Simulation summary

tetragonal SrAg2GaS4(100) in I-42m, 6.7 Å film by r2SCAN => E_surf 0.5 J m-2